{"formula": "hexagonal La₂O₃", "sg": "P3̄m1", "case": "Ti substitutional on La, charge 0, spin 1/2, about Cs symmetry", "xc": "r2SCAN on HSE06 geometries", "net unpaired spin on all lanthanum atoms combined [electrons]": 0.04, "net unpaired spin on all oxygen atoms combined [electrons]": 0.09, "net unpaired spin on all titanium atoms combined [electrons]": 0.87}
{"formula": "monoclinic ZrO₂", "sg": "P2₁/c", "case": "N substitutional on O adjacent to a La substitutional on Zr, charge +3, spin 1/2, on the O site with 3 Zr at a mean 2.09 Å, about C1 symmetry", "xc": "DD-PBE0 on HSE06 geometries", "net unpaired spin on all lanthanum atoms combined [electrons]": 0.00, "net unpaired spin on all nitrogen atoms combined [electrons]": 0.65, "net unpaired spin on all oxygen atoms combined [electrons]": 0.33, "net unpaired spin on all zirconium atoms combined [electrons]": 0.02}